Calculated properties

## Y3Mn4Fe4ScO16 [P1, #1]
r²SCAN results
net magnetic moment μ: 0.00 μB per atom

## HfO2 [Pa-3]
r²SCAN results
heat of formation: -3.65 eV/atom
lab value: HfO2 (monoclinic, P21/c): formation enthalpy -1144.7 kJ/mol (298 K)

## Cu3Be8Zn [R3m]
r²SCAN results
net magnetic moment μ: 0.00 μB per atom

## Ag3ScI6 [P31m, #157]
r²SCAN results
incompressibility: 8 GPa

## NaZn4Ga [P-6m2, #187]
r2SCAN+rVV10 results
Wulff-shape surface energy Σγ_hkl A_hkl/ΣA_hkl: 0.84 J/m2
Wulff area ratio A_{hkl}/A_total for the dominant form: 48 %
ECS flatness: 1
elongation of the equilibrium morphology: 1.24
sphericity Ψ of the equilibrium particle shape: 0.95
E_form (5 nm NP): 0.080 eV/atom

## Cu7GaAl6O14 [P63/m, #176]
r²SCAN results
shear modulus of elasticity: 85 GPa
Young's modulus E: 221 GPa

## BeZr4Ta2Br12 [P-1, #2], (03-1) surface plane
r2SCAN+rVV10 results
γ_surf: 0.26 J/m2

## CsLiCa2Re2O10 [Cmcm, #63]
r²SCAN results
net magnetic moment μ: 0.00 μB per atom

## Li5Sr3CuSi3O12 [P21, #4]
r²SCAN results
heat of formation: -2.75 eV/atom

## Rh4SnBi4Sb3 [P1, #1], (100) surface plane
learned potential, on a structure that it relaxed and DFT didn't results
E_ads(O) from an ML potential on its own relaxed geometry without DFT relaxation: 1.02 eV
adsorption energy of OH predicted by a machine-learned interatomic potential on its own optimized structure, with no DFT optimization: 0.14 eV
adsorption energy difference (O minus OH) from a machine-learning interatomic potential at its own optimized geometry without DFT reoptimization: 0.88 eV

## NaLiTeS3 [P21/c, #14]
r²SCAN results
mean atomic volume: 22.9 Å³/atom

## Al15Ti8IrO40 [Pm, #6]
HSE results
calculated E_g (with SOC): 2.66 eV
mass density: 4.11 g/cm³
energy relative to competing phases: 39 meV per atom